Calculated properties

formula, space group, case, functional, "near-Fermi-level density of states (DOS, window half-width ≈ 0.4 eV) [states/eV per atom]"
Y6Al2N, Fm-3m, "neutral H interstitial, 36-atom cell", MS-PBEl, 0.762